Computed values

compound, system, theory, remark, "Ea for the wall step through the defect, easier direction [eV]", "domain-wall step barrier through the defect, harder direction [eV]"
N in place of O at the 180° domain wall on (010) in polar orthorhombic (Pca21) Hf0.5Zr0.5O2, "with the tetragonal pattern kept and the polar layers in register, cations ordered in planes that alternate along c, at -2% biaxial strain across the polar axis, charge -1, defect at (0.25, 0.75, 0.25) of the non-polar parent's cell, 3-fold O site, one defect per 53 Å² of wall, wall moving with oxygen staying in its cation tetrahedron", PBEsol on r2SCAN+rVV10 geometries, "not checked against measurements; the periodic cell distorts the wall's potential step; a lower state, in which the wall leaves or distant rows reverse, isn't counted; corrected for a drift in the clean cell's energy; uncorrected for its images' field, which can attract the wall", 0.006, 0.364